Task: estimate the LDA result for S substituting for Se (site 1 of 2) in Tl2Hg3Se4 (space group C2/c) (1 in 16) (remark: doubtful: it includes the strain energy of another functional's geometry).
Answer: ΔE_sub -0.19 eV

Task: estimate the PBEsol result for Co_Cr in Mo3Cr (space group Pm-3n, #223) (1 out of 8).
Answer: ΔE_sub -0.21 eV

Task: estimate the HSE06+D3(BJ) result for Al_Nb in 2H-NbSe2 (1 out of 8) (remark: doubtful: it includes the strain energy of another functional's geometry).
Answer: ΔE_sub 1.96 eV

Task: estimate the AM05 result for Ge_Ga in Cu2InGaSe4 (space group I-42m, #121) (1 out of 4).
Answer: ΔE_sub 1.37 eV

Task: estimate the mBEEF result for As_Te (3-fold site) in AgTe3I (space group Pmna, #53) (1 out of 24) (remark: doubtful: it includes the strain energy of another functional's geometry).
Answer: ΔE_sub 0.93 eV

Task: estimate the SevenNet-l3i5 (machine-learned potential) result for S_P (4-fold site) in β-WP2 (1 out of 24).
Answer: ΔE_sub 0.17 eV

Task: estimate the BEEF-vdW result for Fe_In (next to 2 N) in In5NAs4 (space group Imm2, #44) (1 out of 15) (remark: doubtful: it includes the strain energy of another functional's geometry).
Answer: ΔE_sub 1.54 eV

Q: What does HSE06 give for Mn_Ti (next to 4 Bi and 8 Ti) in Ti7Bi (space group I4/mmm, #139) (1 out of 28) (remark: doubtful: it includes the strain energy of another functional's geometry)?
A: The ΔE_sub is -0.79 eV.